Simulation summary

Calculations on a (110)-oriented surface of tetragonal HfSnS<sub>4</sub> (hafnium tin sulfide) in I4<sub>1</sub>/a, tetragonal (slab thickness = 8.8 Å) with PBE0@PBE yield a calculated bandgap energy of 2.41 eV. With PBEsol, we obtain for a (11-20)-oriented surface of rhombohedral TaTiSi<sub>2</sub> (tantalum titanium silicide) in R-3m, rhombohedral (slab thickness = 7.1 Å) a calculated bandgap energy of 0.00 eV.